Simulation summary

## Zn3InGaO6 (R3m, no. 160), +2.4% isotropic strain within the (0001) plane
DFT-LDA results
orientationally averaged effective hole mass (harmonic average): 1.055 m_e
ΔE vs. the undeformed cell: 10.81 meV atom⁻¹
mean in-plane normal stress in the tension-positive convention: 6.040 GPa

## CoSi (F-43m, no. 216)
GGA-PBE results
cell volume per atom: 16 Å³ per atom

## InGa2As2Bi (P3m1, no. 156)
GGA-PBEsol results
cell volume per atom: 27 Å³ per atom

## WTi3O8 (C222, no. 21), -3% isotropic strain within the (010) plane
GGA-PBEsol results
remark: doubtful: the average over energy may be far from the value at the Fermi level itself, and can even change the other way
N(E) within ~0.4 eV of EF: 0.513 states/eV per atom
spin polarisation near the Fermi level: 44.74 %

## Ta2Nb4AsP5 (Imm2, no. 44), -0.75% isotropic strain within the (001) plane
GGA-PBEsol results
ΔE vs. the undeformed cell: 2.091 meV atom⁻¹
mean in-plane normal stress in the tension-positive convention: -2.684 GPa

## α-quartz SiO2 (P3221), +3% biaxial strain in the (0001) plane
GGA-PBE results
remark: doubtful
lattice strain perpendicular to the (0001) planes: -0.644 %

## CuNa2SbI6 (P4/m, no. 83)
GGA-PBE results
wavenumber of the lowest-lying optical phonon at the Brillouin zone centre (negative if imaginary): -64.25 cm-1

## TiTaC2 (R-3m)
SevenNet-0 (machine-learned potential) results
enthalpy of formation: -0.8 eV/atom

## rock-salt PbSe, +2% biaxial strain parallel to (111), zero out-of-plane strain
PET-OMAD-S (machine-learned potential) results
remark: without LO-TO splitting
highest optical phonon frequency at Γ: 34 cm-1
experiment: unstrained PbSe (Fm-3m): zone-centre TO phonon 5.4 meV (far-infrared reflection)

## Fe3Co3Ga2C (P4mm, no. 99), at a pressure of 1.5 GPa
rSCAN results
calculated electronic band gap: 0.0 eV

## Al2BN3, 2D sheet, biaxial strain ε∥ = +2%
HSE06@PBE results
calculated electronic band gap: 4.2 eV

## NaP2BiSe6 (P21, no. 4), +1% biaxial strain parallel to (001), zero out-of-plane strain
revPBE+D3(BJ) results
orientationally averaged effective hole mass (harmonic average): 1.339 m_e

## ordered Ge0.875Si0.125 (Amm2, no. 38), [001], [100] shear strain component = +4.5%
PET-OMAD-S (machine-learned potential) results
remark: without LO-TO splitting
highest optical phonon frequency at Γ: 383 cm-1

## SnSi6C7 (I-4m2, no. 119), +1% isotropic strain within the (001) plane
GGA-PBE results
unit cell dimension a: 3.193 Å
unit-cell edge length c: 31.25 Å
calculated density: 3.871 g/cc
mean nearest-neighbor separation: 1.932 Å
shortest center-to-vertex distance in the C coordination polyhedron: 1.901 Å
maximum first-shell bond length around carbon: 2.136 Å

## NbNO (I41md, no. 109), under uniaxial strain of +2% in the [110] direction
PET-OMat-S (machine-learned potential) results
ΔE vs. the undeformed cell: 2.586 meV atom⁻¹
uniaxial stress σ (positive in tension): 3.086 GPa

## Si4GeSn3 (Cmm2), +1.6% biaxial strain in the (001) plane
GGA-PBEsol results
cell volume per atom: 26 Å³ per atom